Calculated properties

Compound; Case; Functional; Remark; Gallium 2p3/2 core-electron binding energy shift (ΔCEBE) from the same level in the substrate [eV]
bare, unpassivated amorphous InGaZnO₄; "surface Ga atom (bonded to 4 O, and to S of the adsorbate; 1.7 Å below the adsorbate-free surface's top heavy atom) beside intact adsorbed EtSH, 0.86 nm⁻² coverage"; PBEsol ΔSCF on r2SCAN+rVV10 geometries; "its lab check passed, but had no case like this; one small patch, and a learned potential made the glass; at best metastable, as a reacted form is lower"; -0.18